Simulation summary

Sm2Pd2Pb [P4/mbm] by r²SCAN -> smallest palladium–palladium separation d_min 2.76 angstrom, shortest Sm–Pd distance 2.92 angstrom, shortest Pd–Pb distance 3.12 angstrom
CaFeV(P2O7)2 [P1] by r²SCAN+U -> shortest P–O distance 1.49 angstrom, shortest Fe–O distance 1.95 angstrom, shortest V–O distance 1.95 angstrom, shortest Ca–O distance 2.33 angstrom
Ba2CdS3 [Pnma] by r²SCAN+rVV10 -> shortest Cd–S distance 2.52 angstrom, shortest Ba–S distance 3.11 angstrom
defect chalcopyrite cadmium gallium sulfide [I-4] by r²SCAN -> shortest Ga–S distance 2.28 angstrom, shortest Cd–S distance 2.54 angstrom
perovskite rubidium copper trifluoride [I4/mcm] by r²SCAN -> shortest Cu–F distance 1.88 angstrom, shortest Rb–F distance 2.91 angstrom
TlHgCl3 [Pnma] by r²SCAN+rVV10 -> shortest Hg–Cl distance 2.43 angstrom, shortest Tl–Cl distance 3.19 angstrom
Ag3SbS4 [Pmn21] by r²SCAN -> shortest Sb–S distance 2.37 angstrom, shortest Ag–S distance 2.53 angstrom
Ba2YbBiO6 [R-3] by r²SCAN -> shortest Bi–O distance 2.10 angstrom, shortest Yb–O distance 2.19 angstrom, shortest Ba–O distance 2.79 angstrom
MgPSe2S [C2/m] by r²SCAN+rVV10 -> shortest P–S distance 2.04 angstrom, shortest P–Se distance 2.19 angstrom, shortest Mg–S distance 2.63 angstrom
Ga2SnO4 [Ama2] by r²SCAN -> shortest Ga–O distance 1.82 angstrom, shortest Sn–O distance 2.11 angstrom
CuMn2F9 [P-3m1] by r²SCAN+U -> shortest Mn–F distance 1.84 angstrom, shortest Cu–F distance 1.94 angstrom
Na2TiO3 [C2/c] by r²SCAN -> shortest Ti–O distance 1.77 angstrom, shortest Na–O distance 2.31 angstrom
Ge2SiS6 [Ibam] by r²SCAN -> shortest Si–S distance 2.13 angstrom, shortest Ge–S distance 2.23 angstrom
CsFe3(SeO3)2F6 [P-3m1] by r²SCAN+U -> shortest Se–O distance 1.71 angstrom, shortest Fe–F distance 1.94 angstrom, shortest Fe–O distance 1.96 angstrom, shortest Cs–O distance 3.34 angstrom
Sr6TiRu2O12 [C2/m] by r²SCAN -> shortest Ti–O distance 1.93 angstrom, shortest Ru–O distance 1.94 angstrom, shortest Sr–O distance 2.43 angstrom
Ca(NH2)2 (calcium diamide) [P21/c] by r²SCAN -> shortest N–H distance 1.02 angstrom, shortest Ca–N distance 2.45 angstrom